r²SCAN predicts that Ag3CuI4 (P-43m, no. 215) (remark: doubtful: it includes the strain energy of another functional's geometry) has an energy of mixing ΔE_mix (reference states: CuI and AgI, both in space group F-43m) of 4.777 meV atom⁻¹.

MACE-MPA-0 (machine-learned potential) gives AgCuI2 (P-4m2, no. 115) (remark: doubtful: the cell and its end members may not have kept one structure) an energy of mixing ΔE_mix (reference states: CuI and AgI, both in space group F-43m) of 7.866 meV atom⁻¹.